Computed values

crystal; symmetry; functional; ΔHf [eV/atom]
TaMo2BC; Pmc21; PET-MAD-S 1.6 (machine-learned potential); -0.2